Simulation summary

Within r²SCAN-D4//ωB97X-D3(BJ), the gas-phase protolysis AlH(CH3)I + HI → AlHI2 + CH4 (remark: the same calculation in ωB97M-V missed its lab check on activation energies) is found to have an activation enthalpy at 298 K (from separated reactants, singlet path) of -4.7 kJ/mol.
the gas-phase ligand exchange BCl2CH2CH3 + Zn(C2H5)2 → BCl(CH2CH3)2 + Zn(C2H5)Cl was studied in PBE0-D3(BJ)//ωB97X-D3(BJ) (remark: not checked against measurements), where its activation enthalpy at 298 K (from separated reactants, singlet path) equals 4.0 kJ/mol.
Within ωB97M-V//ωB97X-D3(BJ), the protonolysis reaction PtF$_6$(g) + HCOOH(g) → Pt(HCOO)F$_5$(g) + HF(g) (remark: this method missed its lab check on activation energies; strong spin-orbit coupling is left out) is found to have an activation enthalpy at 298 K (from separated reactants, triplet path) of -20.2 kJ/mol.
Within ωB97M-V//ωB97X-D3(BJ), the ligand-exchange pathway from SiBr$_4$ + AlI$_3$ to SiBr$_3$I + AlBrI$_2$ in the gas phase (remark: not checked against measurements) is found to have an activation enthalpy at 298 K (from separated reactants, singlet path) of 69.9 kJ/mol.
the oxidative addition of SiH$_2$Cl$_2$ to Rh(hfac)(CO)$_2$ in the gas phase, giving RhH(SiHCl$_2$)(hfac)(CO)$_2$ (hfac: hexafluoroacetylacetonate) was studied in r²SCAN-D4//ωB97X-D3(BJ) (remark: the same calculation in ωB97M-V missed its lab check on activation energies), where its activation enthalpy at 298 K (from separated reactants, singlet path) equals 38.3 kJ/mol.
the gas-phase ligand exchange TaH3Cp2 + SiH2Cl2 → TaH2Cp2Cl + SiH3Cl was studied in ωB97M-V//ωB97X-D3(BJ) (remark: not checked against measurements; part of the path wasn't followed, so the barrier may be higher), where its activation enthalpy at 298 K (from separated reactants, singlet path) equals 77.5 kJ/mol.
the gas-phase oxidative addition NbHCp2 + NH3 → NbH2(NH2)Cp2 was studied in PBE0-D3(BJ)//ωB97X-D3(BJ) (remark: the same calculation in ωB97M-V missed its lab check on activation energies), where its activation enthalpy at 298 K (from separated reactants, triplet path) equals 190.8 kJ/mol.
Within PW6B95-D3(BJ)//ωB97X-D3(BJ), the ligand-exchange pathway from SiHCl$_3$ + Ga(CH$_3$)$_3$ to SiHCl$_2$CH$_3$ + Ga(CH$_3$)$_2$Cl in the gas phase (remark: not checked against measurements) is found to have an activation enthalpy at 298 K (from separated reactants, singlet path) of 84.2 kJ/mol.
Within PBE0-D3(BJ)//ωB97X-D3(BJ), the gas-phase abstraction Ru(acac)3 + CH3 → Ru(CH3C(O)CHC(CH2)O)(acac)2 + CH4 (acac: acetylacetonate) (remark: the same calculation in ωB97M-V missed its lab check on activation energies) is found to have an activation enthalpy at 298 K (from separated reactants, triplet path) of 18.5 kJ/mol.
the protonolysis reaction Ta(OH)$_3$Cl$_2$(g) + H$_2$O(g) → Ta(OH)$_4$Cl(g) + HCl(g) was studied in ωB97M-V//ωB97X-D3(BJ) (remark: this method missed its lab check on activation energies; the saddle lies below the separated products), where its activation enthalpy at 298 K (from separated reactants, singlet path) equals 1.5 kJ/mol.
Within CCSD(T)//ωB97X-D3(BJ), the protolytic cleavage of a ligand from Ga(CH$_3$)$_3$ by CH$_3$CH(CH$_3$)OH yielding Ga(CH$_3$CH(CH$_3$)O)(CH$_3$)$_2$ and CH$_4$ in the gas phase (remark: the same calculation in ωB97M-V missed its lab check on activation energies; its basis overbinds saddles with such heavy atoms, so the barrier is probably too low) is found to have an activation enthalpy at 298 K (from separated reactants, singlet path) of 27.6 kJ/mol.
Within PW6B95-D3(BJ)//ωB97X-D3(BJ), the gas-phase abstraction Rh(C2H4)2(acac) + O → Rh(CH3C(O)CHC(CH2)O)(C2H4)2 + OH (acac: acetylacetonate) (remark: the same calculation in ωB97M-V missed its lab check on activation energies) is found to have an activation enthalpy at 298 K (from separated reactants, triplet path) of 4.9 kJ/mol.
Within CCSD(T)//ωB97X-D3(BJ), the protonolysis reaction VOCl$_3$(g) + CH$_3$OH(g) → VO(CH$_3$O)Cl$_2$(g) + HCl(g) (remark: the same calculation in ωB97M-V missed its lab check on activation energies; its basis overbinds saddles with such heavy atoms, so the barrier is probably too low) is found to have an activation enthalpy at 298 K (from separated reactants, singlet path) of 34.9 kJ/mol.
Within CCSD(T)//ωB97X-D3(BJ), the insertion Si(CH$_3$)$_4$(g) + SiF$_2$(g) → CH$_3$Si(CH$_3$)$_2$SiF$_2$CH$_3$(g) (remark: the same calculation in ωB97M-V missed its lab check on activation energies) is found to have an activation enthalpy at 298 K (from separated reactants, singlet path) of 139.7 kJ/mol.
Within r²SCAN-D4//ωB97X-D3(BJ), the gas-phase ligand exchange TaI5 + SiCl4 → TaClI4 + SiCl3I (remark: not checked against measurements) is found to have an activation enthalpy at 298 K (from separated reactants, singlet path) of 100.1 kJ/mol.
Within r²SCAN-D4//ωB97X-D3(BJ), the ligand-exchange pathway from GeH(CH$_3$)$_3$ + Al(CH$_3$)$_3$ to Ge(CH$_3$)$_4$ + AlH(CH$_3$)$_2$ in the gas phase (remark: not checked against measurements) is found to have an activation enthalpy at 298 K (from separated reactants, singlet path) of 83.2 kJ/mol.
CuI + Si$_2$Cl$_6$ → Cu(SiCl$_3$) + SiCl$_3$I (silylation, gas phase) was studied in ωB97M-V//ωB97X-D3(BJ) (remark: not checked against measurements), where its activation enthalpy at 298 K (from separated reactants, singlet path) equals 20.8 kJ/mol.
the ligand-exchange pathway from AlH(CH$_3$)$_2$ + SiH$_4$ to AlH$_2$(CH$_3$) + SiH$_3$CH$_3$ in the gas phase was studied in PW6B95-D3(BJ)//ωB97X-D3(BJ) (remark: not checked against measurements), where its activation enthalpy at 298 K (from separated reactants, singlet path) equals 80.6 kJ/mol.
Within PBE0-D3(BJ)//ωB97X-D3(BJ), the gas-phase protolysis WH3F3 + H2 → WH4F2 + HF (remark: the same calculation in ωB97M-V missed its lab check on activation energies) is found to have an activation enthalpy at 298 K (from separated reactants, singlet path) of 105.7 kJ/mol.
Within ωB97M-V//ωB97X-D3(BJ), the ligand-exchange pathway from PtF$_6$ + Ga(CH$_3$)$_3$ to Pt(CH$_3$)F$_5$ + Ga(CH$_3$)$_2$F in the gas phase (remark: not checked against measurements; the saddle lies below the separated products; a far lower saddle may exist; strong spin-orbit coupling is left out) is found to have an activation enthalpy at 298 K (from separated reactants, triplet path) of -293.8 kJ/mol.
Within PW6B95-D3(BJ)//ωB97X-D3(BJ), the gas-phase addition Mo((CH3)3CN)2(N(CH3)2)2 + SiH4 → MoH(SiH3NC(CH3)3)((CH3)3CN)(N(CH3)2)2 (remark: not checked against measurements; part of the path wasn't followed, so the barrier may be higher) is found to have an activation enthalpy at 298 K (from separated reactants, singlet path) of 58.6 kJ/mol.
Within PBE0-D3(BJ)//ωB97X-D3(BJ), the gas-phase protolysis Cu(iPr-amd) + HN(CH3)2 → Cu(N(CH3)2) + HiPr-amd (HiPr-amd: N,N'-diisopropylacetamidine, iPr-amd: N,N'-diisopropylacetamidinate) (remark: the same calculation in ωB97M-V missed its lab check on activation energies; the saddle lies below the separated products) is found to have an activation enthalpy at 298 K (from separated reactants, singlet path) of -94.4 kJ/mol.
Within ωB97M-V//ωB97X-D3(BJ), the gas-phase protolysis SiH(N(CH3)2)3 + HCOOH → SiH(N(CH3)2)2(OCHO) + HN(CH3)2 (remark: this method missed its lab check on activation energies) is found to have an activation enthalpy at 298 K (from separated reactants, singlet path) of -26.9 kJ/mol.
Within ωB97M-V//ωB97X-D3(BJ), InCl$_3$ + Si$_2$Cl$_6$ → In(SiCl$_3$)Cl$_2$ + SiCl$_4$ (silylation, gas phase) (remark: not checked against measurements) is found to have an activation enthalpy at 298 K (from separated reactants, singlet path) of 131.8 kJ/mol.
the protonolysis reaction WO(NH$_2$)$_2$F$_2$(g) + NH$_3$(g) → WO(NH$_2$)$_3$F(g) + HF(g) was studied in CCSD(T)//ωB97X-D3(BJ) (remark: the same calculation in ωB97M-V missed its lab check on activation energies; the saddle lies below the separated products; its basis overbinds saddles with such heavy atoms, so the barrier is probably too low), where its activation enthalpy at 298 K (from separated reactants, singlet path) equals 33.5 kJ/mol.
Within PW6B95-D3(BJ)//ωB97X-D3(BJ), ScBr$_3$ + Si$_2$Cl$_6$ → Sc(SiCl$_3$)Br$_2$ + SiBrCl$_3$ (silylation, gas phase) (remark: not checked against measurements; the saddle lies below the separated products) is found to have an activation enthalpy at 298 K (from separated reactants, singlet path) of 48.2 kJ/mol.
Within r²SCAN-D4//ωB97X-D3(BJ), the gas-phase protolysis Hf(CH3O)2Cl2 + CH3OH → Hf(CH3O)3Cl + HCl (remark: the same calculation in ωB97M-V missed its lab check on activation energies; the saddle lies below the separated products) is found to have an activation enthalpy at 298 K (from separated reactants, singlet path) of 3.2 kJ/mol.
the protonolysis reaction Co(CH$_2$CHCH$_2$)(CO)$_3$(g) + H$_2$O$_2$(g) → Co(OOH)(CO)$_3$(g) + CH$_3$CHCH$_2$(g) was studied in ωB97M-V//ωB97X-D3(BJ) (remark: this method missed its lab check on activation energies), where its activation enthalpy at 298 K (from separated reactants, singlet path) equals 87.4 kJ/mol.
Within PW6B95-D3(BJ)//ωB97X-D3(BJ), the protonolysis reaction AlH(C$_2$H$_5$)$_2$(g) + H$_2$(g) → AlH$_2$(C$_2$H$_5$)(g) + C$_2$H$_6$(g) (remark: the same calculation in ωB97M-V missed its lab check on activation energies) is found to have an activation enthalpy at 298 K (from separated reactants, singlet path) of 96.9 kJ/mol.
the gas-phase oxygen transfer Ir(hfac)(CO) + N2O → IrO(hfac)(CO) + N2 (hfac: hexafluoroacetylacetonate) was studied in ωB97M-V//ωB97X-D3(BJ) (remark: this method missed its lab check on activation energies; strong spin-orbit coupling is left out; a far lower saddle may exist), where its activation enthalpy at 298 K (from separated reactants, triplet path) equals 72.0 kJ/mol.
Within CCSD(T)//ωB97X-D3(BJ), the protonolysis reaction Ta(CH$_3$)$_3$ClI(g) + HI(g) → Ta(CH$_3$)$_3$I$_2$(g) + HCl(g) (remark: the same calculation in ωB97M-V missed its lab check on activation energies; its basis overbinds saddles with such heavy atoms, so the barrier is probably too low) is found to have an activation enthalpy at 298 K (from separated reactants, singlet path) of 50.7 kJ/mol.
Within CCSD(T)//ωB97X-D3(BJ) (ωB97X-V for some structures), the protonolysis reaction WHCl$_4$(g) + H$_2$(g) → WH$_2$Cl$_3$(g) + HCl(g) (remark: the same calculation in ωB97M-V missed its lab check on activation energies; strong spin-orbit coupling is left out; its basis overbinds saddles with such heavy atoms, so the barrier is probably too low) is found to have an activation enthalpy at 298 K (from separated reactants, doublet path) of 85.6 kJ/mol.